r2SCAN on HSE06 geometries predicts that interstitial Ru in wurtzite GaN (space group P63mc) (charge +1, spin 1/2, about Cs symmetry, nucleus: Ga with 4 N at 1.94 to 1.95 Å, 4.12 Å from the atom with the most spin, mean of 2 alike) (remark: this charge is never the stable one) has a nuclear quadrupole coupling constant (NQCC) of gallium-69 of 10.0 MHz and a local spin population from Voronoi analysis of 0.002 electrons.